| compound | symmetry | system | theory | remark | result |
|---|---|---|---|---|---|
| extra carbon atom in an interstitial position near the SiO2/SiC(11-20) boundary (4H polytype) | - | in a-SiO2, 4.6 Å from interface 2, bonded to 1 O + 1 Si for q = +2 and 1 O + 2 Si for q = -2 | HSE06 hybrid DFT | one site in one model; includes a wider rearrangement of the stack; not converged with the cell's size; this method missed its lab check; includes rebonding | vertical level above valence band of 4H-SiC (charge -1 to 0) 0.19 eV; relaxation energy after the vertical transition (charge -1 to 0) 2.44 eV; mass-weighted displacement ΔQ between the charge states (0/-1) 14.2 amu^½ Å |
| amorphous ternary oxide containing indium and zinc in a mole ratio of 1 to 5 | - | Zn atom (bonded to 3 O; to 4 O without the defect; 1.67 Å from the defect) at an O vacancy (charge 0; the missing O was bonded to 4 Zn; nearest metals Zn at 1.7 Å, Zn at 1.7 Å, Zn at 1.8 Å, Zn at 2.4 Å and Zn at 3.2 Å) | HSE06 on r²SCAN geometries | such values missed their lab check; a learned potential made the glass | quadrupole coupling C_Q of ⁶⁷Zn 13.8 MHz |
| wurtzite AlN | P6_3mc | complex formed by a Ca-on-Al substitution and a Zn-on-Al substitution, charge 0, spin 1, about C1 symmetry, nucleus: Al with 4 N at 1.86 to 1.90 Å, 1.9 Å from the atom with the most spin, the higher in isotropic coupling's size of 2 such | HSE06 hybrid DFT | the isotropic part lacks core polarization | principal ²⁷Al hyperfine value (smallest in size) -13.0 MHz; principal ²⁷Al hyperfine value (middle in size) -14.0 MHz; principal ²⁷Al hyperfine value (largest in size) -14.3 MHz |
| amorphous ternary oxide containing gallium and zinc in a mole ratio of 1 to 1 | - | Ga atom (neighbours O at 1.81, 1.82, 1.83 and 1.88 Å; nearest metal Zn at 3.12 Å; 2.46 Å from the defect) at interstitial H (charge +1; as a hydroxyl; nearest metals Zn at 2.5 Å, Ga at 2.5 Å, Ga at 2.5 Å, Ga at 2.6 Å and Zn at 2.8 Å) | r2SCAN meta-GGA | not checked against measurements; a learned potential made the glass; includes a lasting rearrangement of the glass; without the cell's charged background, about 0.2 eV higher per unit of positive charge; with the core hole its sign may differ | initial-state Ga 1s binding-energy shift (relative to its element's mean in the defect-free film) 0.23 eV; initial-state Ga 1s binding-energy shift (relative to the same atom without the defect) -0.20 eV |
| decomposition of chemisorbed OH into hydrogen and oxygen adatoms on Ir(211) pre-covered with 9.1 oxygen atoms per nm² | - | supercell area of 1.09 nm² | harmonic transition-state theory on rev-vdW-DF2 | this method missed its lab check on clean surfaces' barriers; the layer rearranges into a lower form than its reference; the layer rearranges into a higher form than its reference, and a lower one may exist; the layer has a lower arrangement that the search missed; the search may have missed a lower arrangement of the layer | log10 of the backward rate constant in s⁻¹ (300 °C, per site at unit coverages) 8.5 |
| monoclinic HfO2 | P2_1/c | complex formed by a S-on-O substitution and the H interstitial, lowest-energy configuration for each charge state | r2SCAN meta-GGA | not checked against measurements | relaxation volume (charge +3, Fermi level at the valence band top) 8.8 Å³; relaxation volume (charge +3, Fermi level at the conduction band bottom) 11.4 Å³; slope of the formation energy with tensile biaxial strain in the (001) plane (charge +3, Fermi level at the valence band top) -214 meV/%; slope of the formation energy with tensile strain under uniaxial stress along [100] (charge +3, Fermi level at the valence band top) 2 meV/% |
| a 2-atom Re cluster on bare wurtzite ZnO(10-10) | - | lowest form found, unreacted with the surface | r²SCAN+rVV10 | this method missed its lab check; rests on an intact structure that is metastable against reacting with the surface | binding energy per atom against isolated adatoms (positive if bound) 1.75 eV; energy to detach one atom as an isolated adatom 3.51 eV; energy per atom relative to the bulk metal 4.05 eV; binding energy per atom against free atoms (positive if bound) 3.91 eV |
| formation of [V(C2H5NO2)(OH)(H2O)4]²⁺ from [V(H2O)6]³⁺ and C2H4NO2⁻ in aqueous solution with release of H2O | - | ligand, in any protonation state: glycinate | r²SCAN-D4/SMD//B3LYP-D4 with no outer waters | the same calculation in ωB97M-V/SMD missed its lab check; the method's mean absolute error on like measurements is 10.1 log units | log10 of the binding constant at 25 °C 26.0 |
| amorphous In-Ga-Zn oxide (In:Ga:Zn = 1:3:2) | - | Ga atom (bonded to 3 O and 1 H; to 4 O without the defect; 1.85 Å from the defect) at an O vacancy holding one H (charge +1; as H on metal; the missing O was bonded to 2 Ga and 1 Zn; nearest metals Ga at 1.8 Å, Ga at 1.9 Å, Zn at 2.2 Å, Ga at 2.9 Å and Zn at 3.4 Å) | r2SCAN meta-GGA | not checked against measurements; a learned potential made the glass; without the cell's charged background, about 0.2 eV higher per unit of positive charge; with the core hole its sign may differ | initial-state Ga 1s binding-energy shift (relative to its element's mean in the defect-free film) 0.65 eV; initial-state Ga 1s binding-energy shift (relative to the same atom without the defect) 0.60 eV |
| bare α-Al2O3(1-102) | - | ordered monolayer of the carboxylic acid C11H5F17O2 (R-COOH → RCOO* + H*, R = 1H,1H,2H,2H-perfluorodecyl, H* on a surface anion), 2.74 molecules per nm², 2 per cell | rev-vdW-DF2 | this kind of calculation missed its lab check; such tilts were far too large | mean tilt of the tails from the surface normal 49 degrees |
| H interstitial near the Al2O3/In0.5Ga0.5As(110) interface | - | 0.3 Å into the amorphous Al2O3 from interface 2, the lower (110) face of In0.5Ga0.5As against Al2O3, bonded to 1 As at charge +1, bonded to 1 Al + 1 Ga at charge -1, Fermi level at the VBM of In0.5Ga0.5As, against H2 molecules | HSE06 hybrid DFT | one site in one model; includes a wider rearrangement of the stack; not checked against measurements | formation energy (charge -1) 0.79 eV |
| rearranged form of bare monoclinic ZrO2(001), after replacing 11.2 O per nm² by S | - | reaction O(surface) + 1/2 S2(g) → S(surface) + 1/2 O2(g), 1.07 nm² supercell | r²SCAN+rVV10 | not checked against measurements; a rebuilt layer, which a real surface needn't reach | mean reaction energy (from zero up to this coverage) 1.95 eV |
| homogeneous gas reaction in which AlH2(C2H5) and SiH4 swap ligands to yield AlH3 and SiH3CH2CH3 | - | - | r²SCAN-D4//ωB97X-D3(BJ) | not checked against measurements | activation enthalpy at 298 K (from separated reactants, singlet path) 70.1 kJ/mol |
| loss of one H atom from adsorbed SiH2(CH3)2 to the Ni(111) surface, leaving SiH(CH3)2* and H* | - | - | r²SCAN+rVV10//rev-vdW-DF2 | not checked against measurements | reaction energy (each species adsorbed separately) -1.88 eV |
| vapor-phase conversion of Pt(CH3)2(CO)2 into PtH(CH3O)(CH3)2(CO)2 via CH3OH oxidative addition | - | - | PW6B95-D3(BJ)//ωB97X-D3(BJ) | the same calculation in ωB97M-V missed its lab check on transition metals' reaction enthalpies; the path may end in a higher isomer of the product | reaction enthalpy at 298 K 136.3 kJ/mol |
| otherwise clean Si(111)-2×2 with adatoms | - | reaction F* + H* → HF(g) (recombinative desorption) at an adatom and the nearest rest atom (Si-F and Si-H), 1.54 nm² supercell | transition-state theory on rev-vdW-DF2//r²SCAN+rVV10 | r2SCAN+rVV10 missed its lab check on barriers; the products lie above the transition state | log10 of the rate constant of crossing the barrier in s⁻¹ (400 °C) -4.9; log10 of the rate constant of crossing the barrier in s⁻¹ (600 °C) -0.7; log10 of the rate constant of crossing the barrier in s⁻¹ (800 °C) 2.0; log10 of the rate constant of crossing the barrier in s⁻¹ (1000 °C) 3.8 |
| Al(acac)(CH3)2/Rh(100) | - | acac: acetylacetonate | optB88-vdW//rev-vdW-DF2 | the same calculation in rev-vdW-DF2 missed its lab check | adsorption energy (negative if bound) -2.40 eV; formation energy (against Al(s), CH4(g), H2O(g) and H2(g)) 1.91 eV |
| the reaction Mo(N(CH3)2)4* + H* → Mo(N(CH3)2)3* + HN(CH3)2* on Mo(321) precovered with 10.8 H per nm² | - | 1.67 nm² cell | r²SCAN+rVV10//rev-vdW-DF2 | the same calculation in rev-vdW-DF2 missed its lab check on clean surfaces' barriers; the clean surface was searched harder than the layer; only an estimate, as no saddle converged; the clean surface's cell may differ in width; the clean surface's value is doubtful | energy of the transition state less that on the clean surface, both relative to the gas 2.00 eV |
| perovskite SrZrO3 with 1 In for Zr and 1 Nb for Zr in 8 formula units | - | lowest arrangement found, stress-free, space group P-1, pseudocubic axes a ≤ b ≤ c | DFT-LDA | not checked against measurements | lattice constant a 4.034 Å; lattice constant b 4.047 Å; lattice constant c 4.056 Å; volume per formula unit 66.23 Å³; mean bond angle at the anions that join octahedra 154.5 degrees; largest deviation of a cell angle from 90° 0.6 degrees |
| gas-phase proton-transfer reaction BBr2NH2 + NH3 → BBr(NH2)2 + HBr | - | - | ωB97M-V//ωB97X-D3(BJ) | this method missed its lab check on activation energies | activation enthalpy at 298 K (from separated reactants, singlet path) 10.6 kJ/mol |
| gas-phase reaction GaH2(SiH3) → GaH + SiH4 | - | - | transition-state theory on ωB97M(2)//PBE0-D3(BJ) | not checked against measurements | log10 of the high-pressure rate constant in s⁻¹ (300 °C) -2.0; log10 of the high-pressure rate constant in s⁻¹ (400 °C) 0.2 |
| Ge(110) with one H on each top Ge atom | - | etch step Br2(g) → Br (held as an anion, near the surface but with no covalent bond to it) + Br (on the site's own Ge and its neighbour Ge), with the surface's Ge-Ge parted (the first reaction of Br2 near the Ge-Ge back bond of (*Ge)(*GeH)2GeBr), 1.36 nm² supercell | transition-state theory on rev-vdW-DF2//r²SCAN+rVV10 | r2SCAN+rVV10 missed its lab check on barriers; a lower path may exist; another bond may react more easily | log10 of the rate of crossing the barrier in s⁻¹ (from the gas at 1 Torr, per free site, 25 °C) -3.5; log10 of the rate of crossing the barrier in s⁻¹ (from the gas at 1 Torr, per free site, 250 °C) -1.1; log10 of the rate of crossing the barrier in s⁻¹ (from the gas at 1 Torr, per free site, 600 °C) 0.2; log10 of the rate constant of crossing the barrier in s⁻¹ (from the adsorbed state, 25 °C) 1.0; log10 of the rate constant of crossing the barrier in s⁻¹ (from the adsorbed state, 250 °C) 5.9; log10 of the rate constant of crossing the barrier in s⁻¹ (from the adsorbed state, 600 °C) 8.5 |
| H interstitial near the Al2SiO5/GaN(0001) interface | - | 2.4 Å into the GaN from interface 2, the N face, (000-1), of GaN against Al2SiO5, bonded to 1 Ga + 1 N at charge +1, bonded to 2 Ga at charge -1 | TASK | one site in one model; one charge is only metastable; the same calculation in HSE06 missed its lab check | transition level above valence band of GaN (+1/0) 4.19 eV |
| RuSi | Pm-3m | dissolved V, rich limits set by the pure elements or spontaneous vacancies, ignoring other compounds | RPBE on r²SCAN geometries | the same calculation in r2SCAN missed its lab check; the lone guest isn't fully relaxed; a moment differs between the k-meshes; this route is in doubt | equilibrium activation energy of diffusion by Si vacancies, from its most stable site (Ru-rich) 3.42 eV; equilibrium activation energy of diffusion by Si vacancies, from its most stable site (Si-rich) 4.62 eV |